Calculated properties

gas-phase ligand exchange Ru(C2H5)Cp(CO)2 + Al(CH3)2Cl → RuCpCl(CO)2 + Al(C2H5)(CH3)2 / ωB97X-D3(BJ) / Ru-C distance (reacting bond in the first reactant): 2.13 Å / Ru-C Mayer bond order (reacting bond in the first reactant): 0.91 / Hirshfeld charge on the Ru in the first reactant: 0.33 e / Al-Cl distance (reacting bond in the second reactant): 2.11 Å / Al-Cl Mayer bond order (reacting bond in the second reactant): 1.14 / Hirshfeld charge on the Al in the second reactant: 0.58 e
CH3CH2OH(a) → CH3CHOH(a) + H(a) on the Mo(110) surface with a preadsorbed bromine density of 5.3 atoms/nm², slab cell with a surface area of 1.12 nm² / harmonic transition-state theory on rev-vdW-DF2 (remark: this method missed its lab check on clean surfaces' barriers; the barrier may be too high, as the path starts above the reactants' lowest state; the layer rearranges into a higher form than its reference, and a lower one may exist; any barrier to entering the layer is left out) / log10 of the reaction probability per collision from the gas (300 °C, if the layer doesn't block it): -5.1
amorphous Ga-Zn-O with Ga:Zn = 2:1, H atom (neighbours Ga at 1.54 Å (which has 3 O); nearest O at 2.74 and 2.80 Å) at an O vacancy holding one H (charge 0; as H on metal; the missing O was bonded to 2 Ga and 1 Zn; nearest metals Ga at 1.8 Å, Ga at 2.1 Å, Zn at 2.4 Å, Ga at 3.6 Å and Ga at 3.6 Å) / HSE06 on r2SCAN geometries (remark: a learned potential made the glass; it may ionize in a larger cell; this form is never the stable one in HSE06) / net s spin on the atom (in its PAW sphere): 0.010 electrons
Si-I, Al_{Si}–Fe_{i} center, lowest-energy configuration for each charge state / r2SCAN meta-GGA / relaxation volume (charge +1, Fermi level at the valence band top): 9.0 Å³ / relaxation volume (charge +1, Fermi level at the conduction band bottom): 6.2 Å³ / slope of the formation energy with tensile biaxial strain in the (001) plane (charge +1, Fermi level at the valence band top, minimum over orientations): -70 meV/% / slope of the formation energy with tensile biaxial strain in the (001) plane (charge +1, Fermi level at the valence band top, maximum over orientations): -68 meV/% / slope of the formation energy with tensile strain under uniaxial stress along [110] (charge +1, Fermi level at the valence band top, minimum over orientations): -51 meV/% / slope of the formation energy with tensile strain under uniaxial stress along [110] (charge +1, Fermi level at the valence band top, maximum over orientations): -13 meV/%
gas-phase dissociation Si(OH)(OEt)3 → Si(OEt)3 + OH / PBE0-D3(BJ)//ωB97X-D3(BJ) (remark: not checked against measurements) / bond dissociation energy at 0 K: 5.64 eV
B solute at the (11-21)[1-100] STGB in hcp Ru, at interstitial sites, 4.77 atoms nm⁻² of solute / r2SCAN meta-GGA / shortest B-Ru distance: 1.99 Å / Bader charge of the B solute: -0.07 e / expansion normal to the boundary, relative to the clean one: 0.34 Å
gas-phase ion-pair formation e⁻ + Co(allyl)(CO)2 → Co(allyl)(CO)⁻ + CO⁺ + e⁻ / ωB97M-V//ωB97X-D3(BJ) (remark: not checked against measurements; the double hybrid and the other functionals disagree) / thermochemical threshold energy at 0 K: 14.56 eV
amorphous Ga-Zn-O with Ga:Zn = 1:2, Zn atom (bonded to 4 O; 2.44 Å from the defect) at interstitial H (charge -1; as a hydroxyl; nearest metals Ga at 2.3 Å, Zn at 2.3 Å, Zn at 2.4 Å, Zn at 2.6 Å and Zn at 2.7 Å) / r2SCAN meta-GGA (remark: not checked against measurements; a learned potential made the glass; metals trap two of the electrons, and in HSE06 such forms are almost never as stable as charge +1; includes a lasting rearrangement of the glass; without the cell's charged background, about 0.2 eV higher per unit of positive charge; with the core hole its sign may differ) / initial-state Zn 1s binding-energy shift (relative to its element's mean in the defect-free film): -0.22 eV / initial-state Zn 1s binding-energy shift (relative to the same atom without the defect): -0.45 eV
an isolated pair of neutral Mg and S atoms, lowest electronic state found, the interaction energy over the bare nuclei's repulsion / scalar-relativistic r2SCAN (remark: not checked against measurements) / screening function (0.4 Å apart): 0.135 / screening function (0.45 Å apart): 0.117 / screening function (0.5 Å apart): 0.0975 / screening function (0.6 Å apart): 0.0656 / screening function (0.7 Å apart): 0.0452 / screening function (0.8 Å apart): 0.0322
W(110)/amorphous Al2O3/W(110) stack, Al atom (bonded to 3 O at 1.87 to 1.97 Å and 3 W at 2.62 to 3.05 Å; 2.2 Å into the amorphous Al2O3 from the electrode's outer plane) in a stack / r2SCAN meta-GGA (remark: one small model of the interface; the stack has a lower, rebuilt form) / Bader charge of Al (ground state): 2.08 e / gain of electrons on the atom with a core hole (in the bands within about 1 eV of the Fermi level): 0.09
pre-reaction complex for the gas-phase abstraction reaction TaBr5 + SiH3 → TaBr4 + SiH3Br, spin-1/2 state / ωB97X-D3(BJ) / entropy at 298 K and 1 bar relative to the separated reactants: -140.7 J/(mol K) / Ta-Si distance (additional bond between the two reactants): 3.37 Å / Ta-Si Mayer bond order (additional bond between the two reactants): 0.19 / Ta-H distance (additional bond between the two reactants): 2.14 Å / Ta-H Mayer bond order (additional bond between the two reactants): 0.22 / total Hirshfeld charge on the first reactant's atoms: -0.07 e
isolated neutral Se–Os diatomic system, lowest state found, referenced to the free atoms / scalar-relativistic CCSD(T) (remark: not checked against measurements; lacks spin-orbit coupling, which matters here) / interaction energy (1.1 Å apart): 128.1 eV / interaction energy (1.2 Å apart): 79.29 eV / interaction energy (1.3 Å apart): 48.43 eV / interaction energy (1.4 Å apart): 28.80 eV / interaction energy (1.5 Å apart): 16.25 eV / interaction energy (1.6 Å apart): 8.279 eV
formation of Al(N(CH3)2)3Cl* and Ti(CH3)Cl2* from Al(N(CH3)2)3* and Ti(CH3)Cl3* on the Al termination of γ-TiAl(110) / RPBE//rev-vdW-DF2 / activation barrier from the separately adsorbed reactants: 1.20 eV
clean Si(001)-(2×1) with one top-layer Ge neighbour that is not bonded to the reaction site, at the nearest like site, reaction Si2H6(g) → Si2H5* + H* (dissociative adsorption) at the two atoms of one dimer (bare Si and bare Si), in-plane supercell area 2.36 nm² / HSE06-D3(BJ)//r2SCAN+rVV10 (remark: not checked against measurements) / adsorption energy before reaction (negative if bound): -0.83 eV / reaction energy (from the separated reactants to the product): -2.66 eV
InGaZnO4 [P2/m], V_{Ga} center, ordered cations, spin moment of 1 μB in the -2 charge state and 0 μB in the -3 charge state / DD-r2SCAN (remark: one charge is never the lowest (negative U); the same atoms are lower as another defect) / transition level above valence band (-2/-3): 2.31 eV / transition level below conduction band (-2/-3): 1.78 eV
regular network O atom close to the interface of amorphous Al2O3 on amorphous InGaZn4O7, 6.7 Å into the amorphous InGaZn4O7 from interface 2, total charge +1, reaction: O-H → H on another O, sought towards the channel's middle / r2SCAN meta-GGA (remark: one path at one site in one model; not checked against measurements) / forward barrier: 0.88 eV